DFT results

r2SCAN predicts that Sm2Ta3O8S2 in Pbam, #55 has an average volume per atom of 14 Å3/atom. r2SCAN gives AgCr7N16 (silver chromium nitride) in Amm2, #38 a bulk modulus K of 160 GPa. r2SCAN gives Ta11PdSi24 in C2 a formation energy of -0.4 eV atom⁻¹. r²SCAN0 predicts that Lu8Y7BiO24 (lutetium yttrium bismuth oxide) in P-3m1, #164 has a computed band gap of 4.9 eV.